DFT results

4H-CSi, defect pair of a carbon monovacancy and a fluorine substitutional on carbon (VC–FC), 4H polytype, charge +2, spin 1/2, on the quasi-cubic site of C and the quasi-cubic site of C, about C1 symmetry, nucleus: C with 4 Si at 1.87 to 2.04 Å, 3.4 Å from the atom with the most spin, mean of 2 alike | PBEsol on HSE06 geometries | isotropic ¹³C hyperfine coupling a: 33.2 MHz | axial ¹³C hyperfine coupling b (A∥ = a + 2b): 4.00 MHz | net spin on the atom (in its Voronoi cell): 0.044 electrons